DFT results

Q: What does r2SCAN meta-GGA give for zinc-blende CdS [F-43m]?
A: The shear modulus (Hill average) is 17.08 GPa, the Young's modulus (Hill average) is 46.83 GPa, the elastic constant C11 is 72.94 GPa, the elastic constant C12 is 54.59 GPa and the elastic constant C44 is 25.85 GPa.
When CdS (P63mc) is measured, the Young's modulus is 45 GPa. When CdS (hexagonal, P63mc) is measured, the shear modulus is 15 GPa (polycrystal, 293 K).

Task: estimate the DFT-LDA result for Mo [Im-3m].
Answer: density of states within about 0.2 eV of the Fermi level 0.622 states/eV per atom, mean Fermi velocity 8.187 10⁵ m/s, shear modulus (Hill average) 132.4 GPa, Young's modulus (Hill average) 345.3 GPa, elastic constant C11 519.2 GPa and elastic constant C12 180.3 GPa
In experiments on it, the shear modulus is 120 GPa (polycrystal, arc-cast), the Young's modulus is 324 GPa (bcc), the C11 is 463 GPa (single crystal, 293 K) and the C12 is 176 GPa (bcc, single crystal, 298 K).

Q: What does HSE06@PBE give for tetragonal rutile SnO2 (+3.6% biaxial strain in the (001) plane)?
A: The calculated band gap is 2.39 eV.
Experiment gives unstrained SnO2 (tetragonal, P42/mnm) a band gap of 3.6 eV.

Task: estimate the DFT-LDA result for GaAlPSb [Pmm2] (-1% biaxial strain in the (010) plane).
Answer: volume 23.5 Å³ per atom